DFT results

O8SnZr3 (I-42m)
functional: HSE06 hybrid DFT
remark: doubtful: it includes the strain energy of another functional's geometry
ΔH_mix relative to ZrO2 (P42/nmc) and SnO2 (P42/nmc): -12.13 meV/atom

O4SnZr (I4_1/a)
functional: RPA@r2SCAN
remark: doubtful: the cell and its end members may not have kept one structure
ΔH_mix relative to ZrO2 (P42/nmc) and SnO2 (P42/nmc): -28.15 meV/atom